DFT results

## A-gadolinium sesquioxide, (11-20) facet, 3.7 Å slab
DFT (r2SCAN) results
remark: doubtful: it includes the strain energy of another functional's geometry
surface energy: 1.25 J m⁻²

## MgAg2SnSe4 [I-42m], As substituting for Se, 25% As
DFT (r2SCAN) results
length of lattice vector a: 5.831 angstrom
cell length c: 12.72 angstrom
mean dopant-site bond length (CN = 4): 2.563 angstrom
volumetric strain based on volume per atom: -1.575 %

## FeCo3Pd2 [P3m1]
DFT (PBEsol) results
calculated band-gap energy: 0.00 eV

## Ni7GaAs2 [I4/mmm], (100) surface, 7.2 Å film
BEEF-vdW results
remark: doubtful: the cells may differ in a second way, such as a distortion that only some of them made, so their differences needn't come from the stated change
E_vac − EF: 4.83 eV

## Co2Pd3Ni [P3m1], (11-20) surface, 6.6 Å film
DFT (PBEsol) results
surface energy: 2.13 J m⁻²

## Mg₄Ru₂AlIn [C2/m]
PET-OMat-S (machine-learned potential) results
incompressibility: 80 GPa

## Mg₃Mn₂SnBr₁₈ [P-1]
MACE-MPA-0 (machine-learned potential) results
incompressibility: 17 GPa

## RbLiZnTeS [C2221]
hybrid DFT (HSE06) results
electron effective mass m*: 0.23 m0

## titanium(II) bromide [C2/m], nanosheet, 2-layer stack
rVV10 results
electron affinity: 4.31 eV

## FrLi₂AgS₂ [C2/m]
hybrid DFT (HSE06) results
remark: doubtful: the cell and its end members may not have kept one structure
FrLi₃S₂–FrAg₃S₂ mixing energy (P-3m1 endmembers as reference): -19.06 meV per atom

## Fe₅Co [P-3m1], (11-20) facet, 7.9 Å slab
DFT (PBEsol) results
average distance from each atom to its closest neighbor: 2.393 angstrom
separation of the film's two opposite outermost atomic planes: 5.946 angstrom
shortest nearest-neighbor distance: 2.357 angstrom

## Ge₃SiC [Cm]
DFT (PBEsol) results
calculated band-gap energy: 0.00 eV

## Zr₃Ni₈Al [Cm], neutral vacancy on the Ni sublattice (site 1 of 4), 36 atoms per supercell, pure elements as reference
SevenNet-l3i5 (machine-learned potential) results
energy of formation: 1.46 eV

## CaAg2GeS4 [I222], (100) surface, 6.8 Å film
DFT (r2SCAN) results
E_vac − E_VBM: 5.95 eV

## La₂Ru₂GeSi [P4mm]
DFT (PBEsol) results
mean atomic volume: 21.1 Å³ per atom

## ZrB12 [Fm-3m], (001) surface, 11.0 Å film
hybrid DFT (HSE06) results
remark: doubtful: it includes the strain energy of another functional's geometry
surface energy: 4.18 J m⁻²

## CaO₃ [Aea2], (100) facet, 11.3 Å slab
hybrid DFT (HSE06) results
E_vac − E_VBM: 5.82 eV

## Zr8In2C3N3 [P-3m1]
DFT (r2SCAN) results
N(E) within ~0.4 eV of EF: 0.253 states/eV per atom

## MoPd₄ [R-3m], (10-11) facet, 7.1 Å slab
DFT (r2SCAN) results
calculated band-gap energy: 0.00 eV

## TiNiSi-type TiPtGe
DFT (PBEsol) results
N(E) within ~0.4 eV of EF: 0.460 states/eV per atom
arithmetic mean of the Voigt and Reuss shear moduli: 82.52 GPa
Hill Young's modulus EH: 216.2 GPa
VRH Poisson's ratio: 0.310
polycrystalline longitudinal sound velocity: 5.122 km s⁻¹
transverse sound velocity vt of the polycrystalline aggregate: 2.689 km s⁻¹

## Mg4VO5 [I4/m], (001) surface, 8.5 Å film
optB88-vdW results
remark: not the ground state; doubtful: the gap is so narrow that the bands may be crossed or inverted
calculated band-gap energy: 0.10 eV

## MoAl₄ [I4/m], (100) facet, 9.8 Å slab
SevenNet-0 (machine-learned potential) results
surface energy: 1.45 J m⁻²

## Sr₂Zn₄GaSn₃ [P-4m2], Sb incorporated on the Sn sublattice (4-fold site), sublattice concentration 1/12
hybrid DFT (HSE06) results
remark: doubtful: it includes the strain energy of another functional's geometry
substitution energy: -0.15 eV

## Ir2CoAl4 [R-3m], (0001) surface, 6.6 Å film
BEEF-vdW results
calculated band-gap energy: 0.00 eV